Simulation summary

Formula & Space group & Method & Result \\
\hline
La$_{6}$Ti$_{2}$O$_{5}$S$_{8}$ & P2$_{1}$/m & r2SCAN & average Bader volume per La atom 19.9 Å³; average Bader volume per Ti atom 7.5 Å³; average Bader volume per O atom 13.2 Å³; average Bader volume per S atom 27.3 Å³ \\
Ba$_{8}$PdAu$_{2}$ & C2/m & r2SCAN & average Bader volume per Ba atom 47.8 Å³; average Bader volume per Pd atom 48.4 Å³; average Bader volume per Au atom 54.5 Å³ \\
Mg$_{4}$NiCu & P6$_{2}$22 & r2SCAN & average Bader volume per Mg atom 8.3 Å³; average Bader volume per Ni atom 35.1 Å³; average Bader volume per Cu atom 35.0 Å³ \\
BaSrGa$_{2}$Ge$_{2}$ & P6$_{3}$/mmc & r2SCAN & average Bader volume per Ba atom 28.8 Å³; average Bader volume per Sr atom 20.4 Å³; average Bader volume per Ga atom 23.8 Å³; average Bader volume per Ge atom 30.7 Å³ \\
Y$_{2}$MgSn$_{9}$ & P4/mmm & r2SCAN & average Bader volume per Y atom 17.2 Å³; average Bader volume per Mg atom 8.6 Å³; average Bader volume per Sn atom 29.6 Å³ \\
LaCo$_{2}$Cu & R$\bar{3}$m & r2SCAN & average Bader volume per La atom 24.4 Å³; average Bader volume per Co atom 16.0 Å³; average Bader volume per Cu atom 16.8 Å³ \\
CuBr2 & C2/m & r2SCAN+U+rVV10 & average Bader volume per Cu atom 12.1 Å³; average Bader volume per Br atom 31.5 Å³ \\
Rb$_{2}$NbOF$_{5}$ & I4mm & r2SCAN & average Bader volume per Rb atom 26.4 Å³; average Bader volume per Nb atom 8.8 Å³; average Bader volume per O atom 18.5 Å³; average Bader volume per F atom 17.0 Å³ \\